Calculated properties

| crystal | symmetry | system | theory | ΔE_sub [eV] |
|---|---|---|---|---|
| ordered Zr₀.₅Ti₀.₅N | #166 | substitutional Hf on the Zr site, 1/7 substitution | SevenNet-l3i5 (machine-learned potential) | -0.29 |